Computed values

We ran SevenNet-l3i5 (machine-learned potential) on CsRbSnCl6 [F-43m] and found that its enthalpy of formation is -1.54 eV atom⁻¹.
When ordered In₀.₅Ga₀.₅S [P6₃mc] (+3% equibiaxial strain in (0001), other strain components zero) is calculated with PET-MAD-S 1.6+D3(BJ) (machine-learned potential), the energy relative to the unstrained structure is 15.25 meV per atom and the average in-plane stress (tensile positive) is 3.169 GPa.
We ran PBEsol on ordered Mg₀.₅Zn₀.₅O [Cm] and found that its arithmetic mean of the Voigt and Reuss shear moduli is 42.57 GPa and its modulus of elasticity (Hill average) is 115.2 GPa.
When La₃Mo₂N₃O₄ [Immm] is calculated with r2SCAN, the electronic DOS in a window of about ±0.4 eV centered on the Fermi energy is 0.249 states/eV per atom.